[r2SCAN] AlTiN2 (P4/mmm): rms atomic displacement of aluminum per Cartesian direction at 0 K = 0.046 Å, rms atomic displacement of titanium per Cartesian direction at 0 K = 0.037 Å, rms atomic displacement of nitrogen per Cartesian direction at 0 K = 0.049 Å
[r2SCAN+U] Mn2Si(P2O7)2 (C2/c): rms atomic displacement of manganese per Cartesian direction at 0 K = 0.046 Å, rms atomic displacement of silicon per Cartesian direction at 0 K = 0.040 Å, rms atomic displacement of phosphorus per Cartesian direction at 0 K = 0.042 Å, rms atomic displacement of oxygen per Cartesian direction at 0 K = 0.061 Å
[r2SCAN] CdP2 (I4122): rms atomic displacement of cadmium per Cartesian direction at 0 K = 0.045 Å, rms atomic displacement of phosphorus per Cartesian direction at 0 K = 0.049 Å
[r2SCAN] Mn2Au (I4/mmm): rms atomic displacement of manganese per Cartesian direction at 0 K = 0.044 Å, rms atomic displacement of gold per Cartesian direction at 0 K = 0.033 Å
[r2SCAN] Ca2NAt (R-3m): rms atomic displacement of calcium per Cartesian direction at 0 K = 0.051 Å, rms atomic displacement of nitrogen per Cartesian direction at 0 K = 0.065 Å, rms atomic displacement of astatine per Cartesian direction at 0 K = 0.036 Å
[r2SCAN] Ba2Sc2(B2O5)(BO3)2 (C2/c): rms atomic displacement of barium per Cartesian direction at 0 K = 0.039 Å, rms atomic displacement of scandium per Cartesian direction at 0 K = 0.042 Å, rms atomic displacement of boron per Cartesian direction at 0 K = 0.053 Å, rms atomic displacement of oxygen per Cartesian direction at 0 K = 0.061 Å
[r2SCAN+rVV10] CaY2Te4 (P2/m): rms atomic displacement of calcium per Cartesian direction at 0 K = 0.054 Å, rms atomic displacement of yttrium per Cartesian direction at 0 K = 0.042 Å, rms atomic displacement of tellurium per Cartesian direction at 0 K = 0.040 Å
[r2SCAN] Gd3InO6 (R-3): rms atomic displacement of gadolinium per Cartesian direction at 0 K = 0.030 Å, rms atomic displacement of indium per Cartesian direction at 0 K = 0.032 Å, rms atomic displacement of oxygen per Cartesian direction at 0 K = 0.056 Å
[r2SCAN] LaCr4Se8 (R-3m): rms atomic displacement of lanthanum per Cartesian direction at 0 K = 0.041 Å, rms atomic displacement of chromium per Cartesian direction at 0 K = 0.046 Å, rms atomic displacement of selenium per Cartesian direction at 0 K = 0.044 Å
[r2SCAN+rVV10] Na4HgAs2 (R-3m): rms atomic displacement of sodium per Cartesian direction at 0 K = 0.077 Å, rms atomic displacement of mercury per Cartesian direction at 0 K = 0.043 Å, rms atomic displacement of arsenic per Cartesian direction at 0 K = 0.049 Å
[r2SCAN] Ca3Ta2O8 (Cmce): rms atomic displacement of calcium per Cartesian direction at 0 K = 0.047 Å, rms atomic displacement of tantalum per Cartesian direction at 0 K = 0.030 Å, rms atomic displacement of oxygen per Cartesian direction at 0 K = 0.060 Å
[r2SCAN+U] ZnNi3O7 (R-3): rms atomic displacement of zinc per Cartesian direction at 0 K = 0.041 Å, rms atomic displacement of nickel per Cartesian direction at 0 K = 0.033 Å, rms atomic displacement of oxygen per Cartesian direction at 0 K = 0.050 Å
[r2SCAN] LaBN2 (P-1): rms atomic displacement of lanthanum per Cartesian direction at 0 K = 0.033 Å, rms atomic displacement of boron per Cartesian direction at 0 K = 0.051 Å, rms atomic displacement of nitrogen per Cartesian direction at 0 K = 0.056 Å
[r2SCAN] NaBe4SbO7 (P63mc): rms atomic displacement of sodium per Cartesian direction at 0 K = 0.073 Å, rms atomic displacement of beryllium per Cartesian direction at 0 K = 0.056 Å, rms atomic displacement of antimony per Cartesian direction at 0 K = 0.027 Å, rms atomic displacement of oxygen per Cartesian direction at 0 K = 0.052 Å
[r2SCAN] MgSeO3 (Pnma): rms atomic displacement of magnesium per Cartesian direction at 0 K = 0.053 Å, rms atomic displacement of selenium per Cartesian direction at 0 K = 0.035 Å, rms atomic displacement of oxygen per Cartesian direction at 0 K = 0.056 Å
[r2SCAN+U] BaSr4Fe5O15 (P4/mmm): rms atomic displacement of barium per Cartesian direction at 0 K = 0.032 Å, rms atomic displacement of strontium per Cartesian direction at 0 K = 0.039 Å, rms atomic displacement of iron per Cartesian direction at 0 K = 0.036 Å, rms atomic displacement of oxygen per Cartesian direction at 0 K = 0.061 Å
[r2SCAN+rVV10] CrPSe2S2 (C2/m): rms atomic displacement of chromium per Cartesian direction at 0 K = 0.044 Å, rms atomic displacement of phosphorus per Cartesian direction at 0 K = 0.047 Å, rms atomic displacement of selenium per Cartesian direction at 0 K = 0.042 Å, rms atomic displacement of sulfur per Cartesian direction at 0 K = 0.056 Å
[r2SCAN+rVV10] Cs2HgO2 (I4/mmm): rms atomic displacement of cesium per Cartesian direction at 0 K = 0.047 Å, rms atomic displacement of mercury per Cartesian direction at 0 K = 0.042 Å, rms atomic displacement of oxygen per Cartesian direction at 0 K = 0.074 Å
[r2SCAN+rVV10] CaSnS2 (P21/m): rms atomic displacement of calcium per Cartesian direction at 0 K = 0.052 Å, rms atomic displacement of tin per Cartesian direction at 0 K = 0.046 Å, rms atomic displacement of sulfur per Cartesian direction at 0 K = 0.054 Å
[r2SCAN+U] TaVO4 (C2/m): rms atomic displacement of tantalum per Cartesian direction at 0 K = 0.026 Å, rms atomic displacement of vanadium per Cartesian direction at 0 K = 0.037 Å, rms atomic displacement of oxygen per Cartesian direction at 0 K = 0.056 Å
[r2SCAN+rVV10] PtTe2 (P-3m1): rms atomic displacement of platinum per Cartesian direction at 0 K = 0.030 Å, rms atomic displacement of tellurium per Cartesian direction at 0 K = 0.036 Å
[r2SCAN+rVV10] RhTe6Br3 (R-3c): rms atomic displacement of rhodium per Cartesian direction at 0 K = 0.035 Å, rms atomic displacement of tellurium per Cartesian direction at 0 K = 0.040 Å, rms atomic displacement of bromine per Cartesian direction at 0 K = 0.060 Å
[r2SCAN] GdZnPO (R-3m): rms atomic displacement of gadolinium per Cartesian direction at 0 K = 0.031 Å, rms atomic displacement of zinc per Cartesian direction at 0 K = 0.046 Å, rms atomic displacement of phosphorus per Cartesian direction at 0 K = 0.048 Å, rms atomic displacement of oxygen per Cartesian direction at 0 K = 0.056 Å
[r2SCAN] LiBiPd2O4 (P4/nmm): rms atomic displacement of lithium per Cartesian direction at 0 K = 0.078 Å, rms atomic displacement of bismuth per Cartesian direction at 0 K = 0.031 Å, rms atomic displacement of palladium per Cartesian direction at 0 K = 0.034 Å, rms atomic displacement of oxygen per Cartesian direction at 0 K = 0.053 Å